Computed values

The (001) surface of Sr2CuO4 in I4/mmm (t_film = 6.1 Å) was studied in r2SCAN, where its mean nearest-neighbour (NN) spacing equals 2.113 Å, its separation of the film's two opposite outermost atomic planes equals 3.850 Å and its minimum atomic pair distance r_min equals 1.925 Å. Within PBE, the (100) surface of In6Al in C2/m (t_film = 5.8 Å) is found to have a mean nearest-neighbour (NN) spacing of 3.132 Å, a separation of the film's two opposite outermost atomic planes of 4.543 Å and a minimum atomic pair distance r_min of 3.087 Å. Within PBEsol, the (010) surface of Ta3CN2 in Ama2 (t_film = 13.5 Å) is found to have a mean nearest-neighbour (NN) spacing of 2.052 Å, a separation of the film's two opposite outermost atomic planes of 12.52 Å and a minimum atomic pair distance r_min of 1.950 Å. The (100) surface of BAlN2 in Pmn21 (12.7 Å film) was studied in PBEsol, where its mean nearest-neighbour (NN) spacing equals 1.620 Å, its separation of the film's two opposite outermost atomic planes equals 11.67 Å and its minimum atomic pair distance r_min equals 1.429 Å.